- Li2CuTaSe4 (Pma2): HSE06 volume 28.2 Å³ per atom
- CaMnO2 (I41/amd): HSE06 volume 12.3 Å³ per atom
- SrKCl3 (R3c): r2SCAN+rVV10 volume 32.5 Å³ per atom
- MoTeSe (P3m1): r2SCAN+rVV10 volume 23.0 Å³ per atom
- V2MnAg2O8 (Cm): r2SCAN+U volume 13.1 Å³ per atom
- NaCuOF (Pmmm): r2SCAN volume 11.6 Å³ per atom
- RbTlHg2Br6 (P21/m): r2SCAN+rVV10 volume 32.4 Å³ per atom
- AlCuP2Se6 (R3): r2SCAN+rVV10 volume 23.1 Å³ per atom